Simulation summary

orthorhombic ordered Ta₀.₅Nb₀.₅As₀.₅P₀.₅ (space group #44), (100) surface plane, 10.0 Å thick by LDA -> E_vac − EF 4.9 eV
tetragonal ordered CsI₀.₅Br₀.₅ (space group #123) by MS2 -> calculated band gap Eg 4.7 eV
monoclinic Si₂COS (space group #9) by MACE-MPA-0 (machine-learned potential) -> formation energy from the elements -0.9 eV atom⁻¹
tetragonal CuBa₂HgO₄ (space group #123), neutral vacancy on the barium sublattice, 32-atom cell, chemical potentials of the pure elements by MACE-MPA-0 (machine-learned potential) -> E_form 6.1 eV